First-principles data

decomposition of surface-bound CH3CH2CH2CH2 to surface-bound CH3CH2CHCH2 and hydrogen adatom on Rh(111) by rev-vdW-DF2 -> carbon-hydrogen distance in the activated complex (bond being broken) 1.48 Å, magnitude of the imaginary vibrational wavenumber at the saddle point, slab kept rigid 817 1/cm, q_Bader(ads) at the TS -0.06 e, zero-point energy correction to the forward activation energy -0.14 eV
the reaction CH3CHCHCH2* → CH2CHCHCH2* + H* on Ru(10-15) by rev-vdW-DF2 -> carbon-hydrogen distance in the activated complex (bond being broken) 1.39 Å, magnitude of the imaginary vibrational wavenumber at the saddle point, slab kept rigid 653 1/cm, q_Bader(ads) at the TS -0.33 e, zero-point energy correction to the forward activation energy -0.12 eV